We ran HSE06 on half-Heusler ZrCoSb in F-43m and found that its calculated minimum direct energy gap is 2.54 eV.